Calculated properties

CsNp(PO4)2 (P-3) by HSE06 → theoretical E_g^dir 3.10 eV
Ba6N3Br2Cl (P-3m1) by HSE06 → theoretical E_g^dir 1.91 eV, theoretical E_g (with SOC) 1.90 eV
K3Bi2PuS6 (C2/m) by HSE06 → theoretical E_g^dir 2.79 eV
SrPd(SO4)2 (R-3) by r2SCAN → theoretical E_g^dir 2.01 eV
Ca4Se3Cl2 (C2/m) by r2SCAN+rVV10 → theoretical E_g^dir 3.42 eV
CaYInBr6 (P-31c) by HSE06 → theoretical E_g^dir 3.95 eV, theoretical E_g (with SOC) 3.72 eV
KNa2AuS2 (Pnnm) by r2SCAN+rVV10 → theoretical E_g^dir 3.08 eV, theoretical E_g (with SOC) 2.82 eV
Na3PdCr2S6 (C2/m) by HSE06 → theoretical E_g^dir 1.00 eV